Computed values

We ran r²SCAN on Pr2Pt2In in P4/mbm and found that its field gradient Vzz (Pt) is 27.9 ×10²¹ V/m² and its field gradient's asymmetry (Pt) is 0.25. We ran r²SCAN on La$_3$AuC (lanthanum gold carbide) in P2$_1$/m and found that its field gradient Vzz (Au) is -22.7 ×10²¹ V/m², its field gradient's asymmetry (Au) is 0.54, its quadrupole coupling size (Au) is 301 MHz and its highest NQR line (Au) is 157 MHz.